Q: What does r2SCAN give for ordered Ba1.5Sr0.5LaO3 [C2]?
A: The mean distance from Ba to its 6 nearest neighbours is 2.764 Å and the mean distance from Sr to its 6 nearest neighbours is 2.631 Å.

Q: What does r2SCAN give for ordered Ba0.5Sr1.5Sb2O7 [Amm2]?
A: The mean distance from Ba to its 6 nearest neighbours is 2.607 Å.